Computed values

amorphous indium zinc oxide with an atomic In:Zn ratio of 1:2, O atom (bonded to 4 Zn at 1.95 to 2.06 Å), non-defective cell, melt-quench realization 5
functional: HSE06 on r2SCAN geometries
remark: such values missed their lab check; a learned potential made the glass
¹⁷O quadrupole coupling constant (C_Q): -2.12 MHz

six-coordinate site of α-AlF3(01-12), reaction Al(py)* + pyridine(g) → Al(py)2* (py = pyridine) at a top Al atom (originally bonded to 6 F), 1.92 nm^2 surface supercell
functional: rev-vdW-DF2//r2SCAN+rVV10
remark: not checked against measurements; a state may be metastable
ligand-uptake reaction energy: -0.50 eV

rutile GeO2, clean (110) surface, ordered monolayer of the alcohol C18H38O (R-OH → RO* + H*, R = octadecyl, H* on a surface anion), surface density 4.2 molecules per nm², 3 in each cell
functional: r2SCAN+rVV10 on rev-vdW-DF2 geometries
remark: not checked against measurements; sensitive to the slab's thickness; protons moved, so the layer isn't quite the equation's product
monolayer formation energy per molecule from the uncoated substrate and the vapor (negative values favorable): -2.93 eV

hexagonal La2O3, point defect Fe(La), charge +2, spin 7/2, about Cs symmetry, nucleus: Fe with 4 O at 1.91 Å, part of the defect and with the most spin
functional: HSE
site spin magnetisation (Voronoi-cell integration): 4.194 electrons
spin-up minus spin-down s occupation in the atom's PAW sphere: 0.015 electrons
integrated p spin density inside the atomic PAW sphere: 0.055 electrons
d-orbital spin population in the atom's PAW sphere: 4.052 electrons

sphalerite ZnTe, point defect Ge(Zn), overall spin moment 0 μB when the defect charge is +2, 1 μB when it is +1
functional: HSE06 + one-dimensional multiphonon theory
remark: other routes probably dominate; depends on where the coupling is taken; such values missed their lab check badly, and real capture can be far faster
direct nonradiative multiphonon hole capture cross section at room temperature, initial charge state +1: 7e-20 cm²
direct nonradiative multiphonon hole capture cross section at T = 150 K, initial charge state +1: 8.3e-21 cm²
direct nonradiative multiphonon hole capture cross section at T = 450 K, initial charge state +1: 1.6e-19 cm²
nonradiative hole capture coefficient at room temperature, direct multiphonon emission, for a centre initially in charge state +1: 9.5e-13 cm³/s
apparent activation energy Eσ for hole capture at charge +1, from the cross-section near 300 K: 0.06 eV

amorphous In-Ga oxide (In:Ga = 2:1), O atom (bonded to 1 In and 2 Ga; 2.49 Å from the defect) at interstitial H (charge -1; as H on metal; nearest metals In at 1.8 Å, Ga at 2.5 Å, Ga at 2.8 Å, Ga at 2.9 Å and Ga at 3.0 Å)
functional: HSE06 on r2SCAN geometries
remark: such values missed their lab check; a learned potential made the glass; usually not the lowest form at this charge; includes a lasting rearrangement of the glass; the sign means little, as η is near 1
¹⁷O quadrupole coupling constant (C_Q): 4.92 MHz

β-Si3N4(0001) with 6.0 NH2 and 6.0 NH per nm², reaction N-H* + Sb(OEt)3 → N-Sb(OEt)2* + EtOH (first ligand exchange), 1.50 nm² cell
functional: r2SCAN+rVV10
remark: this method missed its lab check on barriers
activation energy with respect to the adsorbed reactant: 0.84 eV
ΔETS with reactants at infinite separation as reference: -0.17 eV
reverse reaction barrier relative to the adsorbed product state: 0.70 eV
overall reaction barrier, maximum energy rise from any state to a subsequent state, including product desorption: 0.84 eV

wurtzite AlN co-doped with Ca (16.7% of cation sites) and Ge (16.7% of cation sites), fully relaxed, one Al32Ca8Ge8N48 SQS, uniform switching through the layered hexagonal (P6_3/mmc) structure
functional: r2SCAN+rVV10
mean displacement of the anion sublattice relative to the cation sublattice: 1.204 angstrom
mean effective charge of an anion over its switching displacement: -3.00 e

3C-GaP, V(Ga)–Si(Ga) center, charge 0, Cs symmetry, local vibrational mode: the 4th highest of 4, mostly of atoms other than the defect's Si, in a phonon gap
functional: r²SCAN
remark: its lab check passed, but had no case like this; the ground state's spin is unsure; a nearby empty level may soften the modes too much
Δω_harm (²⁸Si→³⁰Si at defect Si): -0.7 1/cm

TaN (P-62m, No. 189), Ar(i) diffusion, migration through the N site with Ar kicking out its occupant, at the energy maximum of the 3D diffusion pathway, Ar adjacent to 4 Ta and 6 N, off-lattice host N
functional: r²SCAN
Bader charge on Ar: -0.18 e
Ar Bader volume: 11.2 Å^3

SiH3N(CH3)2* on Si-terminated NiSi2(111) precovered by PF3* at 1.7 nm⁻², cell cross-section 1.15 nm^2
functional: rev-vdW-DF2
remark: this method missed its lab check on clean surfaces; an adsorbed state may be short-lived
Ead (negative = bound): -1.34 eV
change in adsorbate binding energy from the clean surface (positive = weakened, negative = strengthened): -0.41 eV

CH3CH(CH3)NH* on Al-terminated NiAl(100)
functional: optB88-vdW//rev-vdW-DF2
remark: the same calculation in rev-vdW-DF2 missed its lab check
formation energy (gas-phase references: CH4, NH3, H2): 0.01 eV

a regular In-O bond near the interface of Al2O3 on cation-terminated In0.5Ga0.5As(001), 0.5 Å into the amorphous Al2O3 from interface 1, the upper cation-terminated (001) face of In0.5Ga0.5As against Al2O3, total charge 0, reaction: among the atoms of In-O + HF, a step that breaks In-O and F-H and forms O-H
functional: r²SCAN
remark: one path at one site in one model; not checked against measurements
reaction energy: -1.08 eV

HfC (Fm-3m, No. 225), Mg(i) diffusion
functional: r²SCAN
q_Bader(Mg) at the transition state: 1.53 e
transition-state magnesium magnetic moment: 0 Bohr magnetons
saddle-point relaxation volume: 20.3 Å^3
nearest magnesium-carbon distance at the transition state: 1.91 angstrom
nearest magnesium-hafnium distance at the transition state: 2.19 angstrom

gas-phase dissociative electron attachment e⁻ + LaH(NEtMe)2 → LaH(NEtMe) + NEtMe⁻
functional: ωB97M-V//ωB97X-D3(BJ)
remark: not checked against measurements
thermodynamic threshold energy at 0 K: 3.03 eV

intermediate of the gas-phase addition MoO2(acac)2 + NH3 → Mo(NH2O)(acac)2(OH), singlet, whose only reacting bonds are the old H-N and the new N-O; acac: acetylacetonate
functional: ωB97X-D3(BJ)
H–N distance (bond broken in the reaction): 1.03 angstrom
bond order (Mayer) of the H–N bond broken on going from reactants to products: 0.94
H-O bond distance (bond that forms during the reaction): 3.59 angstrom
MBO(H–O) for the bond formed during the reaction: 0.00
N-O bond distance (bond that forms during the reaction): 1.39 angstrom
MBO(N–O) for the bond formed during the reaction: 1.06

F_O in a-InGaZnO4 (cooling rate 3 K/ps)
functional: r²SCAN
remark: a learned potential made the glass; not checked against measurements; some of the neutral vacancies are shallow in r2SCAN, and may ionise in a larger cell
standard deviation over sites of the Fermi level, counted upwards from the conduction band minimum, at which the ion takes two electrons and parts into a neutral O vacancy and a distant ion (charge +1): 0.20 eV

CuAu-I ordered InGaAs2 (P-4m2), Pt migration by the interstitial mechanism, an ordered alloy, path: the lowest for long-range travel, charge 0
functional: r²SCAN
remark: a rival form or path lies close; not checked against measurements
migration barrier at a hydrostatic volumetric strain of -1.5%: 0.673 eV
migration barrier at a hydrostatic volumetric strain of +1.5%: 0.683 eV
activation energy for migration in the most favorable orientation, uniaxially stressed to +1% strain along [100] in tetragonal-cell indexing: 0.647 eV

Q³ α-cristobalite SiO2(101) surface (4.9 SiOH nm⁻²), band of the wag of CH2 bonded to C and Zn (mixed with the rock of CH3 bonded to C; one mode per cell) at the reacting site after the step O-SiMe3* + ZnEt2 → O-ZnEt* + SiMe3Et (earlier: SiMe3(NMe2) binds at O-H and loses NMe2 as HNMe2), supercell cross-section 1.6 nm²
functional: GGA-PBEsol
remark: not checked against measurements; the product may have lower forms; rough, from few k-points
absolute IR intensity A per cell (E ∥ surface, both directions summed): 1.5 km/mol

NH2/H-terminated Si(100)-(2×1) (one of each per dimer, all NH2 on the same side of the dimer row), band of the rock of CH3 bonded to Si (mixed with the antisymmetric Si-C stretch of CH3 bonded to Si; the 2nd highest in wavenumber of 3 such; 2 modes per cell) at the reacting site after the step N-H* + SiMe3(NMe2) → N-SiMe3* + HNMe2, supercell cross-section 1.2 nm²
functional: r2SCAN+rVV10
remark: not checked against measurements; the product may have lower forms
IIR per cell (E ⊥ surface): 6.9 km/mol

hydroxylated monoclinic HfO2(-111), with 2.3 terminal OH and 2.3 bridging OH per nm², C atom (bonded to 3 H and N; one of 4 alike) of intact adsorbed Mo(NtBu)2(NMe2)2, coverage 0.57 per nm²
functional: PBEsol ΔSCF on r2SCAN+rVV10 geometries
remark: not checked against measurements
core-level C 1s binding-energy shift relative to C bonded to 3 H and N in gaseous Mo(NtBu)2(NMe2)2: -0.90 eV

ordered In0.75Al0.25As (P-43m, No. 215), point defect Au(Al), ordered phase of the alloy, optimal growth conditions for incorporation, chemical potentials of 0 eV (Au) and -1.19 eV (Al) relative to their elemental references
functional: r2SCAN+rVV10 with HSE06 band edges
remark: not checked against measurements
defect formation energy at the valence band maximum (q = -1): 2.12 eV
defect formation energy at the valence band maximum (q = -2): 2.97 eV

amorphous In-Ga-Zn oxide (In:Ga:Zn = 3:2:1), O atom (bonded to 2 In, 1 Ga and 1 Zn; 3.24 Å from the defect) at an O vacancy (charge 0; the missing O was bonded to 1 In and 2 Ga; nearest metals Ga at 1.5 Å, Ga at 1.7 Å, In at 2.7 Å, Ga at 3.3 Å and Zn at 3.6 Å)
functional: HSE06 on r2SCAN geometries
remark: such values missed their lab check; a learned potential made the glass; the sign means little, as η is near 1
¹⁷O quadrupole coupling constant (C_Q): 2.86 MHz

CO adlayer on the Al/Ru-terminated RuAl(110) surface, cell cross-section 1.01 nm^2
functional: r2SCAN+rVV10//rev-vdW-DF2
remark: not checked against measurements; the slab's lower magnetic state isn't used
average adsorption energy per adsorbate at a coverage of 1.0 nm⁻² (negative if bound): -2.42 eV
average adsorption energy per adsorbate at a coverage of 3.9 nm⁻² (negative if bound): -2.49 eV
average adsorption energy per adsorbate at a coverage of 5.9 nm⁻² (negative if bound): -2.49 eV
average adsorption energy per adsorbate at a coverage of 7.9 nm⁻² (negative if bound): -2.46 eV
average adsorption energy per adsorbate at a coverage of 8.9 nm⁻² (negative if bound): -2.32 eV
average adsorption energy per adsorbate at a coverage of 9.9 nm⁻² (negative if bound): -2.20 eV